Simulation summary

formula	space group	method	heat of formation [eV per atom]
trigonal KRb₂Nb₃O₉	P3m1, trigonal	r²SCAN	-2.77
AgNiZn$_{2}$	P4/mmm	HSE06	-0.07